crystal & space group & system & functional & remark & density of states within about 0.2 eV of the Fermi energy [states/eV per atom] \\
\hline
ordered In0.25Ga0.75 (100) surface & I4/mmm & 6.1 Å thick & HSE & doubtful & 0.328 \\
TiAuZn2 & - & (110)-cut slab, slab thickness of about 9 Å & HSE & - & 0.406 \\
Ta2W & - & (110) film, about 9 Å thick ({611} on the underlying cubic axes), with Mo for the outermost W & DFT-LDA & - & 1.006 \\
Sc3NiAl5 (10-10) surface & P-62m & 5.8 Å thick & GGA-PBEsol & - & 1.028 \\